Simulation summary

| compound | space group | case | functional | remark | E<sub>vac</sub> − E<sub>VBM</sub> [eV] |
|---|---|---|---|---|---|
| triclinic ordered SnS<sub>1.5</sub>Se<sub>0.5</sub> | #2 | atomically thin sheet, 1 layer thick | SCAN+rVV10 | - | 6.8 |
| rhombohedral ZrSeHI | #160 | atomically thin sheet, 1 layer thick | r²SCAN+D3(BJ) | doubtful | 4.7 |
| tetragonal TiRb<sub>2</sub>Cl<sub>4</sub>Br<sub>2</sub> | #139 | (100)-oriented surface, t<sub>film</sub> = 10.7 Å | r²SCAN+D3(BJ) | - | 7.0 |
| cubic KCsSiH<sub>6</sub> | #216 | (110)-oriented surface, t<sub>film</sub> = 5.7 Å | MS-B86bl | - | 4.2 |
| alpha-HGaO2 | Pnma | (010) surface, 5.9 Å film | r²SCAN+D3(BJ) | - | 7.6 |
| monoclinic CuRbTe<sub>3</sub> | #15 | (001)-oriented surface, t<sub>film</sub> = 3.8 Å | r²SCAN+SOC | - | 5.0 |
| monoclinic IrPS<sub>3</sub>Se | #12 | atomically thin sheet, 2L | rVV10 | - | 5.8 |
| Sn<sub>2</sub>HfS<sub>3</sub>Se<sub>3</sub> | - | atomically thin sheet | HSE06 hybrid DFT | doubtful | 6.6 |
| monoclinic AlScY<sub>2</sub>N<sub>4</sub> | #12 | (010)-oriented surface, t<sub>film</sub> = 4.9 Å | HSEsol | - | 3.7 |
| monoclinic CrLiGe<sub>2</sub>O<sub>6</sub> | #15 | (010)-oriented surface, t<sub>film</sub> = 8.5 Å | DFT (PBEsol) | - | 4.8 |
| orthorhombic AlGaBAs<sub>3</sub> | #44 | (010)-oriented surface, t<sub>film</sub> = 11.3 Å | r2SCAN meta-GGA | - | 4.9 |
| TlHfS2F | P21/m | (010) surface, 12.7 Å film | DFT (PBEsol) | - | 5.6 |
| ordered MoSe<sub>1.5</sub>Te<sub>0.5</sub> | - | sulfur atom occupying a selenium lattice site (site 2 of 3) in a sheet, substituted fraction x = 1/18 | HSE06 hybrid DFT | doubtful | 5.9 |
| RbCl2 | I4/mmm | (100) surface, 11.2 Å film | DFT-LDA | - | 5.6 |
| Sr2SnO2S2 | C2/m | (010) surface, 9.5 Å film | r2SCAN meta-GGA | - | 3.8 |
| thortveitite-type scandium pyrogermanate | - | (110)-oriented surface, t<sub>film</sub> = 10.3 Å | HSEsol | - | 8.5 |